Relaxed structures from a DFT study of the Te vacancy at the Te core of the 30° Shockley partial in CdTe (F-43m)

They can include metastable forms and reference structures, such as a clean host or a free molecule. Learned potentials proposed many of the starting structures, and made any amorphous part.

The defect in the dipole's cell (Cd288Te287, charge +1), relaxed in r2SCAN:
575
Lattice="24.8616 -22.7179 1.0841 23.4425 22.7179 -1.3517 0 0 18.5481" pbc="T T T"
Cd 33.171 11.856 -0.651
Cd 17.085 11.757 -0.558
Te 17.123 14.615 -0.554
Te 27.878 7.083 -0.458
Cd 22.487 7.998 -0.453
Cd 30.536 8.053 -0.527
Te 22.473 10.838 -0.49
Te 30.512 10.88 -0.544
Cd 25.149 11.794 -0.486
Te 25.165 14.632 -0.457
Cd 19.814 15.552 -0.472
Cd 27.837 15.601 -0.491
Cd 27.951 4.252 -0.366
Te 19.881 18.403 -0.386
Te 27.883 18.436 -0.403
Cd 22.572 19.37 -0.363
Cd 25.526 0.469 -0.154
Te 30.873 -0.505 -0.141
Cd 33.488 0.515 -0.135
Cd 17.398 0.381 -0.028
Te 20.382 -4.261 0.148
Cd 23.048 -3.322 0.064
Cd 31.109 -3.343 0.099
Te 36.625 -4.209 0.199
Cd 36.603 -7.091 0.314
Te 17.804 -8.089 0.419
Cd 15.013 -3.234 0.444
Cd 12.411 -7.105 0.644
Cd 39.335 -3.385 0.608
Te 9.735 -8.042 0.756
Te 12.392 -4.295 0.761
Cd 7.111 -3.3 0.886
Te 39.598 -0.507 0.916
Te 47.596 -0.503 0.859
Cd 44.945 0.462 0.92
Te 7.194 -0.466 1.04
Cd 4.558 0.509 1.105
Te 4.865 3.335 1.321
Cd 7.575 4.272 1.329
Cd 39.951 4.373 1.328
Te 7.649 7.115 1.424
Te 39.926 7.177 1.416
Cd 10.363 7.989 1.52
Cd 37.237 0.757 1.568
Te 13.113 3.178 1.563
Te 37.249 3.514 1.64
Cd 34.533 8.125 1.635
Cd 13.068 11.794 1.625
Te 15.76 7.037 1.719
Te 34.53 10.939 1.657
Cd 15.767 4.185 1.779
Te 31.894 7.115 1.788
Cd 18.443 7.98 1.812
Te 18.443 10.831 1.766
Te 26.502 10.863 1.831
Cd 21.125 11.775 1.827
Cd 29.169 11.828 1.779
Te 21.154 14.621 1.848
Te 29.179 14.66 1.817
Cd 13.531 0.31 1.902
Te 21.271 3.299 1.926
Cd 31.934 4.293 1.867
Te 23.857 7.077 1.87
Cd 26.528 8.028 1.86
Cd 23.834 15.578 1.866
Cd 26.57 19.398 1.925
Te 29.304 3.294 1.959
Cd 23.941 4.242 1.963
Te 23.893 18.42 1.951
Te 18.877 -0.493 2.228
Te 26.872 -0.491 2.174
Te 34.869 -0.501 2.195
Cd 21.52 0.477 2.155
Cd 29.524 0.469 2.164
Cd 24.392 -18.449 2.442
Te 24.395 -4.263 2.386
Te 32.497 -4.259 2.431
Cd 27.065 -3.324 2.368
Te 21.711 -19.426 2.519
Te 24.469 -15.614 2.531
Cd 27.151 -14.658 2.493
Te 27.177 -11.817 2.52
Cd 29.861 -10.881 2.524
Te 29.854 -8.034 2.485
Cd 24.471 -7.099 2.488
Cd 32.54 -7.117 2.534
Cd 35.191 -3.369 2.482
Cd 19.019 -3.316 2.464
Cd 19.178 -14.642 2.639
Te 35.246 -11.867 2.598
Cd 21.83 -10.867 2.579
Te 37.949 -8.055 2.646
Te 21.798 -8.036 2.56
Te 19.158 -11.822 2.698
Cd 16.421 -7.112 2.706
Te 16.383 -4.295 2.676
Cd 40.647 -7.156 2.846
Cd 13.769 -10.863 2.867
Te 13.754 -8.045 2.943
Te 40.704 -4.291 2.924
Cd 43.416 -3.368 3.02
Cd 8.403 -7.084 3.082
Cd 11.099 -3.264 3.098
Te 8.435 -4.26 3.182
Te 43.603 -0.519 3.233
Cd 40.989 0.511 3.24
Cd 8.575 0.551 3.303
Te 3.256 -0.479 3.42
Te 11.19 -0.459 3.36
Cd 0.604 0.478 3.463
Te 41.183 3.318 3.632
Te 8.936 3.357 3.651
Cd 38.587 8.11 3.748
Cd 11.697 4.192 3.802
Te 11.699 7.053 3.858
Te 35.899 7.215 3.943
Cd 35.854 4.416 3.971
Cd 14.39 7.977 4.025
Te 14.408 10.839 3.96
Cd 33.177 11.867 3.983
Te 17.218 3.28 4.118
Te 19.82 7.074 4.141
Cd 30.541 8.06 4.11
Te 22.481 10.852 4.148
Te 30.519 10.888 4.092
Cd 17.095 11.771 4.081
Te 17.129 14.627 4.085
Cd 27.849 15.613 4.141
Te 33.282 3.322 4.194
Cd 19.888 4.236 4.229
Te 27.885 7.088 4.18
Cd 22.5 8.012 4.186
Cd 25.157 11.805 4.151
Te 25.176 14.644 4.18
Cd 19.819 15.56 4.169
Te 27.898 18.448 4.232
Te 25.307 3.297 4.29
Cd 27.962 4.257 4.273
Te 19.885 18.409 4.254
Cd 22.578 19.372 4.28
Te 14.925 -0.519 4.395
Te 22.875 -0.485 4.479
Te 30.875 -0.504 4.497
Cd 25.529 0.47 4.483
Cd 33.49 0.516 4.503
Cd 17.535 0.475 4.552
Cd 28.389 -18.436 4.723
Te 28.427 -4.264 4.696
Cd 23.037 -3.314 4.694
Cd 31.107 -3.343 4.736
Te 25.703 -19.407 4.756
Cd 20.428 -18.446 4.85
Te 28.483 -15.597 4.809
Cd 31.173 -14.654 4.824
Te 31.212 -11.808 4.845
Cd 25.839 -10.88 4.842
Te 25.817 -8.04 4.807
Cd 28.496 -7.107 4.799
Te 20.377 -4.265 4.777
Te 36.626 -4.207 4.835
Cd 23.152 -14.658 4.858
Te 23.159 -11.822 4.894
Cd 33.907 -10.892 4.905
Te 33.917 -8.031 4.859
Cd 20.443 -7.094 4.876
Cd 36.605 -7.089 4.948
Te 20.473 -15.616 4.95
Cd 17.805 -10.873 5.013
Te 17.779 -8.051 5.012
Cd 15.043 -3.274 4.994
Te 15.123 -11.792 5.17
Cd 39.335 -3.383 5.243
Cd 12.414 -7.087 5.273
Te 9.739 -8.029 5.388
Te 12.409 -4.27 5.389
Cd 7.125 -3.28 5.503
Te 47.598 -0.503 5.518
Te 39.596 -0.505 5.55
Te 7.253 -0.442 5.63
Cd 44.947 0.461 5.567
Cd 4.602 0.505 5.731
Cd 12.623 0.371 5.8
Te 4.862 3.337 5.952
Cd 7.563 4.285 5.956
Cd 39.952 4.378 5.966
Te 13.027 3.22 6.139
Te 7.646 7.127 6.063
Te 39.926 7.183 6.057
Cd 37.236 0.761 6.205
Cd 10.35 8.027 6.157
Te 37.251 3.518 6.277
Cd 34.533 8.128 6.27
Te 34.529 10.943 6.292
Cd 13.069 11.809 6.265
Cd 15.74 4.123 6.379
Te 15.74 6.998 6.353
Te 31.895 7.118 6.426
Cd 18.418 7.967 6.445
Te 18.439 10.822 6.404
Cd 29.173 11.83 6.414
Cd 31.935 4.295 6.506
Te 23.864 7.081 6.508
Cd 26.533 8.032 6.497
Te 26.505 10.867 6.468
Cd 21.121 11.773 6.463
Te 21.159 14.621 6.486
Te 29.181 14.663 6.453
Cd 23.839 15.581 6.502
Te 21.279 3.301 6.558
Te 29.306 3.295 6.601
Cd 23.948 4.246 6.597
Te 23.908 18.423 6.59
Cd 26.588 19.404 6.563
Te 26.875 -0.492 6.812
Te 34.87 -0.5 6.833
Cd 21.533 0.476 6.779
Cd 29.527 0.469 6.802
Te 18.891 -0.481 6.86
Te 24.389 -4.263 7.017
Cd 27.061 -3.326 7.004
Cd 24.396 -18.45 7.084
Cd 27.156 -14.659 7.134
Te 29.857 -8.035 7.123
Cd 24.467 -7.099 7.121
Te 32.499 -4.259 7.067
Cd 35.193 -3.368 7.119
Cd 19.005 -3.308 7.072
Te 21.715 -19.427 7.16
Te 24.473 -15.614 7.169
Te 27.182 -11.818 7.159
Te 35.242 -11.836 7.239
Cd 21.828 -10.867 7.214
Cd 29.866 -10.882 7.165
Te 21.791 -8.036 7.191
Cd 32.543 -7.118 7.17
Cd 19.174 -14.622 7.273
Te 19.148 -11.8 7.327
Te 37.95 -8.042 7.286
Cd 16.428 -7.098 7.32
Te 16.372 -4.285 7.299
Cd 13.769 -10.862 7.496
Cd 40.649 -7.15 7.485
Te 13.762 -8.043 7.568
Te 40.703 -4.286 7.562
Cd 8.403 -7.081 7.71
Cd 43.416 -3.368 7.658
Cd 11.099 -3.276 7.719
Te 8.432 -4.254 7.809
Te 43.595 -0.519 7.872
Cd 40.982 0.513 7.877
Te 11.16 -0.466 8.045
Cd 8.544 0.526 7.958
Te 3.31 -0.473 8.065
Cd 0.648 0.474 8.105
Te 8.9 3.343 8.283
Te 41.184 3.319 8.269
Cd 11.631 4.22 8.391
Cd 38.585 8.12 8.387
Te 11.687 7.072 8.488
Cd 35.855 4.42 8.608
Te 35.899 7.219 8.579
Cd 14.388 7.974 8.65
Te 14.408 10.836 8.595
Cd 33.172 11.861 8.618
Te 17.214 3.273 8.73
Cd 30.538 8.057 8.748
Te 30.514 10.886 8.73
Cd 17.094 11.771 8.715
Te 17.129 14.626 8.722
Te 33.284 3.323 8.831
Te 19.815 7.068 8.772
Te 27.881 7.087 8.819
Cd 22.496 8.01 8.818
Te 22.48 10.85 8.784
Cd 25.157 11.804 8.788
Te 25.178 14.643 8.817
Cd 19.82 15.558 8.804
Cd 27.851 15.611 8.778
Te 14.921 -0.58 8.896
Te 25.298 3.294 8.932
Cd 19.89 4.231 8.852
Cd 27.955 4.256 8.912
Te 19.887 18.407 8.89
Te 27.912 18.448 8.872
Cd 22.578 19.371 8.913
Te 22.882 -0.493 9.107
Te 30.874 -0.506 9.137
Cd 17.458 0.464 9.139
Cd 25.538 0.469 9.121
Cd 33.489 0.516 9.14
Te 28.43 -4.265 9.328
Cd 23.033 -3.324 9.327
Te 25.714 -19.408 9.395
Cd 28.401 -18.442 9.365
Te 25.816 -8.04 9.44
Cd 28.496 -7.109 9.436
Te 20.364 -4.265 9.4
Cd 31.11 -3.345 9.372
Cd 20.427 -18.441 9.485
Te 28.487 -15.602 9.451
Cd 23.153 -14.66 9.493
Cd 31.177 -14.66 9.473
Te 23.161 -11.825 9.525
Te 31.213 -11.813 9.489
Cd 25.841 -10.879 9.477
Te 33.916 -8.025 9.501
Cd 20.445 -7.097 9.508
Te 36.625 -4.205 9.474
Te 20.472 -15.611 9.58
Cd 33.904 -10.885 9.554
Te 17.771 -8.033 9.644
Cd 36.605 -7.087 9.591
Cd 15.014 -3.244 9.613
Cd 17.8 -10.862 9.65
Te 15.118 -11.779 9.809
Cd 12.412 -7.127 9.898
Cd 39.334 -3.382 9.882
Te 9.731 -8.034 10.022
Te 12.412 -4.305 10.003
Cd 7.141 -3.287 10.144
Te 47.599 -0.502 10.14
Te 39.594 -0.504 10.188
Cd 44.948 0.464 10.197
Te 7.308 -0.451 10.326
Cd 12.79 0.501 10.3
Cd 4.644 0.497 10.398
Te 4.873 3.33 10.6
Cd 7.575 4.265 10.616
Cd 39.951 4.377 10.602
Te 13.007 3.304 10.744
Te 7.65 7.109 10.711
Te 39.925 7.183 10.691
Cd 37.234 0.761 10.843
Cd 10.348 8.019 10.805
Te 37.25 3.518 10.914
Cd 15.727 4.155 10.947
Cd 34.535 8.13 10.907
Te 34.532 10.947 10.928
Cd 13.07 11.799 10.906
Te 15.745 7.013 10.991
Te 18.438 10.822 11.041
Cd 31.935 4.295 11.142
Te 23.849 7.07 11.145
Te 31.896 7.118 11.063
Cd 18.428 7.971 11.077
Cd 26.521 8.025 11.134
Te 26.5 10.861 11.106
Cd 21.121 11.769 11.1
Cd 29.168 11.829 11.053
Te 21.155 14.616 11.123
Te 29.182 14.664 11.091
Cd 23.836 15.575 11.139
Te 21.249 3.282 11.2
Te 29.305 3.293 11.236
Cd 23.927 4.234 11.237
Te 23.901 18.417 11.225
Cd 26.579 19.394 11.196
Te 18.889 -0.541 11.423
Cd 21.55 0.458 11.403
Cd 29.523 0.468 11.441
Te 26.87 -0.494 11.455
Te 34.869 -0.5 11.471
Te 24.396 -4.266 11.645
Cd 27.069 -3.326 11.636
Cd 24.399 -18.45 11.72
Te 32.498 -4.261 11.706
Te 21.717 -19.424 11.794
Te 24.472 -15.614 11.806
Cd 27.155 -14.659 11.772
Te 27.179 -11.818 11.796
Cd 21.831 -10.876 11.846
Cd 29.864 -10.883 11.805
Te 21.795 -8.044 11.819
Te 29.855 -8.036 11.761
Cd 24.47 -7.103 11.757
Cd 32.542 -7.121 11.814
Cd 19.079 -3.367 11.757
Cd 35.191 -3.368 11.758
Cd 19.173 -14.626 11.905
Te 35.242 -11.843 11.882
Te 37.95 -8.051 11.924
Te 16.378 -4.249 11.925
Te 19.149 -11.803 11.955
Cd 16.428 -7.106 11.958
Cd 13.772 -10.852 12.142
Cd 40.647 -7.153 12.122
Te 13.754 -8.025 12.221
Te 40.703 -4.289 12.199
Cd 8.406 -7.08 12.348
Cd 43.415 -3.368 12.293
Cd 11.128 -3.332 12.328
Te 8.45 -4.248 12.459
Te 43.598 -0.519 12.504
Cd 40.984 0.512 12.512
Te 11.427 -0.495 12.604
Cd 8.725 0.478 12.616
Te 3.281 -0.483 12.684
Cd 0.626 0.478 12.733
Te 8.943 3.31 12.934
Te 41.183 3.318 12.904
Cd 38.585 8.113 13.022
Cd 11.656 4.225 13.075
Te 11.69 7.067 13.14
Cd 35.853 4.418 13.245
Te 35.897 7.217 13.216
Te 14.408 10.823 13.237
Cd 14.392 7.961 13.303
Cd 33.17 11.847 13.257
Te 17.138 3.245 13.379
Te 19.792 7.052 13.415
Cd 30.534 8.052 13.383
Te 22.469 10.833 13.422
Te 30.51 10.88 13.366
Cd 17.092 11.764 13.356
Cd 25.145 11.792 13.426
Te 17.126 14.619 13.359
Cd 19.817 15.554 13.442
Cd 27.842 15.602 13.417
Te 33.282 3.322 13.468
Cd 19.853 4.223 13.491
Cd 27.952 4.251 13.546
Te 27.876 7.081 13.453
Cd 22.482 7.992 13.459
Te 25.169 14.632 13.454
Te 19.883 18.404 13.526
Te 27.896 18.438 13.505
Cd 22.575 19.368 13.549
Te 25.293 3.29 13.563
Te 22.855 -0.49 13.761
Te 30.874 -0.506 13.773
Cd 25.519 0.465 13.76
Cd 33.489 0.516 13.778
Cd 18.083 0.659 13.782
Te 25.714 -19.408 14.033
Cd 28.403 -18.442 14.007
Te 20.421 -4.305 14.049
Te 28.427 -4.264 13.967
Cd 23.079 -3.315 13.965
Cd 31.107 -3.344 14.01
Cd 20.427 -18.442 14.12
Te 28.487 -15.602 14.088
Cd 23.151 -14.658 14.129
Cd 31.178 -14.663 14.115
Te 31.213 -11.816 14.127
Cd 25.836 -10.88 14.113
Te 25.815 -8.04 14.078
Te 33.916 -8.039 14.142
Cd 28.494 -7.107 14.072
Te 36.624 -4.21 14.111
Te 20.47 -15.612 14.214
Te 23.156 -11.823 14.165
Cd 33.908 -10.902 14.204
Cd 20.452 -7.145 14.15
Cd 36.602 -7.092 14.226
Cd 17.802 -10.877 14.279
Te 17.77 -8.047 14.279
Te 15.119 -11.787 14.445
Cd 15.079 -4.053 14.366
Cd 39.333 -3.385 14.518
Cd 12.379 -7.134 14.562
Te 9.712 -8.045 14.667
Te 12.347 -4.287 14.692
Cd 7.121 -3.292 14.792
Te 39.595 -0.506 14.824
Te 47.593 -0.505 14.774
Cd 44.943 0.463 14.833
Te 7.287 -0.46 14.89
Cd 4.629 0.501 14.991
Cd 12.053 0.547 15.144
Te 4.881 3.329 15.234
Cd 39.951 4.375 15.238
Cd 7.594 4.251 15.266
Te 7.656 7.097 15.344
Te 39.925 7.18 15.328
Te 13.039 3.191 15.376
Cd 37.235 0.759 15.478
Te 37.249 3.516 15.55
Cd 10.365 7.978 15.488
Cd 34.532 8.124 15.545
Cd 13.064 11.795 15.543
Te 15.728 6.952 15.631
Te 34.527 10.939 15.568
Cd 15.794 4.082 15.748
Te 31.893 7.115 15.699
Cd 18.403 7.947 15.733
Te 18.429 10.801 15.678
Te 26.493 10.851 15.742
Cd 21.111 11.758 15.739
Cd 29.161 11.814 15.692
Te 29.164 14.646 15.731
Te 21.242 3.274 15.824
Cd 31.932 4.292 15.779
Te 23.846 7.062 15.781
Cd 26.518 8.016 15.771
Te 21.15 14.607 15.759
Cd 23.83 15.572 15.776
Cd 26.575 19.397 15.833
Te 29.303 3.292 15.871
Cd 23.921 4.226 15.867
Te 23.896 18.415 15.861
Te 26.868 -0.494 16.087
Te 34.87 -0.502 16.107
Cd 21.521 0.449 16.083
Cd 29.521 0.467 16.075
Te 18.848 -0.52 16.171
Te 24.397 -4.264 16.298
Te 32.497 -4.261 16.342
Cd 19.078 -3.364 16.335
Cd 27.07 -3.326 16.28
Te 21.714 -19.426 16.43
Cd 24.395 -18.45 16.356
Te 24.468 -15.614 16.442
Cd 27.15 -14.658 16.406
Te 27.176 -11.817 16.432
Cd 29.86 -10.881 16.439
Te 29.854 -8.034 16.396
Cd 24.47 -7.101 16.394
Cd 32.541 -7.119 16.447
Cd 35.191 -3.37 16.394
Cd 19.173 -14.629 16.541
Te 35.245 -11.876 16.528
Cd 21.829 -10.877 16.491
Te 21.796 -8.044 16.474
Te 19.148 -11.807 16.59
Te 37.947 -8.056 16.559
Cd 16.466 -7.2 16.658
Te 16.46 -4.37 16.718
Cd 13.766 -10.863 16.777
Cd 40.644 -7.157 16.758
Te 40.701 -4.293 16.835
Te 13.761 -8.041 16.853
Cd 43.413 -3.371 16.93
Cd 8.386 -7.106 17.006
Te 8.407 -4.282 17.096
Cd 11.042 -3.235 17.062
Te 43.596 -0.521 17.141
Cd 40.982 0.51 17.149
Te 3.288 -0.478 17.301
Cd 8.545 0.442 17.272
Cd 0.63 0.474 17.361
Te 11.156 -0.486 17.499
Te 41.182 3.316 17.541
Te 8.923 3.283 17.579
Cd 38.583 8.11 17.66
Cd 11.69 4.049 17.757
Te 11.706 6.947 17.787
Cd 35.854 4.415 17.882
Te 35.897 7.213 17.854
Cd 14.374 7.945 17.934
Te 14.401 10.81 17.866
Te 19.808 7.048 18.049
Te 17.21 3.219 18.072
Te 33.282 3.321 18.104
Cd 19.875 4.207 18.141
Te 14.84 -0.592 18.164
Te 25.292 3.294 18.197
Te 22.868 -0.491 18.403
Cd 28.398 -18.442 18.636
Te 28.429 -4.264 18.608
Te 25.71 -19.41 18.667
Te 28.482 -15.602 18.719
Cd 31.173 -14.663 18.738
Te 25.814 -8.038 18.716
Cd 28.493 -7.107 18.709
Cd 20.425 -18.443 18.756
Cd 23.149 -14.66 18.768
Te 23.158 -11.825 18.805
Te 31.211 -11.815 18.758
Cd 25.836 -10.878 18.751
Cd 33.905 -10.894 18.828
Te 33.916 -8.034 18.774
Cd 20.454 -7.093 18.793
Te 20.469 -15.614 18.851
Cd 17.813 -10.911 18.935
Te 15.119 -11.791 19.082
